DFT results

LaPt2B2C (I4/mmm) by r2SCAN → density 11.53 g/cm³, energy above competing phases 20 meV/atom, cohesive energy 6.60 eV/atom, states at Fermi level 0.34 per eV per atom
Sr2CaSi2N2 (P21/m), (31-1) surface by r2SCAN → surface energy 0.84 J/m2